Within DFT-PBE, the (100) surface of HfSnO4 in Cmmm (13.7 Å film) is found to have a theoretical band-gap energy of 1.36 eV.
Within SevenNet-0+D3(BJ) (machine-learned potential), a sheet of InGa3Se2S2 in Pm (2 layers) is found to have a cleavage energy Ecl of 0.28 J/m2.
Within DFT-PBEsol, SnSi3 in P-4m2 is found to have a volume of 18.1 A^3/atom.
Within rev-vdW-DF2, a two-dimensional crystal of epsilon-molybdenum(VI) oxide (2-layer stack) is found to have a cleavage energy Ecl of 0.28 J/m2.
Within HSE03, the tetragonal MgZnO2(110) surface in P4/mmm (film thickness 4.2 Å) is found to have an ionization potential (IP) of 5.40 eV.
Y2Sc2AlN5 in Cm was studied in DFT-PBE, where its unit-cell parameter a equals 10.76 Å, its b-axis length equals 3.237 Å, its lattice parameter c equals 8.046 Å and its angle β between the conventional lattice vectors a and c equals 117.4 °.
The (100) surface of YSc2InN4 in I4/mmm (11.6 Å film) was studied in PET-OMAD-S (machine-learned potential), where its γ_surf equals 1.02 J/m2.
A (100)-oriented film of CoCuAl (roughly 7 Å in thickness, outermost Al sites occupied by Sn) was studied in vdW-DF, where its density of states within about 0.2 eV of the Fermi energy equals 0.870 states/eV per atom, its electron spin polarization in an energy window around EF equals -18.64 % and its maximum site-projected spin moment equals 1.302 Bohr magnetons.
In experiments on bulk PdCu3 (Fm-3m), the band gap is 0 eV (a metal, no gap). Within WC, the Cu3Au-type PdCu3(111) surface (film thickness 4.3 Å) is found to have a theoretical band-gap energy of 0.00 eV.
A neutral Cl vacancy defect (site 1 of 3) in orthorhombic Cs6Cl5Br in Cmmm (24-atom supercell) was studied in DFT-PBEsol (remark: doubtful), where its total spin moment ms of the cell equals 1 Bohr magnetons.
Within DFT-PBEsol, a Pb-on-Ti substitution (next to 1 C and 5 N) in monoclinic Hf3Ti3C2N4 in Cm (1 out of 9) is found to have a ΔE_sub of 7.65 eV.
InAl2GaO6 in R3 was studied in DFT (LDA) (remark: doubtful), where its hole effective mass mh* harmonically averaged over directions equals 1.716 mₑ.
Within DFT-PBE, TiSnAs2Te2 in Imm2 is found to have a density of states within about 0.2 eV of the Fermi energy of 0.596 states/eV per atom.
Within DFT-PBE, a two-dimensional crystal of VReSe4 is found to have a ΔEf of -0.58 eV/atom.
A two-dimensional crystal of rhombohedral Sb2Se2Te in R-3m (3-layer stack) was studied in PBEsol+D3, where its ionization potential (IP) equals 5.02 eV.
A two-dimensional crystal of 1T-hafnium diselenide (3-layer stack) was studied in DFT (LDA), where its ionization potential (IP) equals 5.53 eV.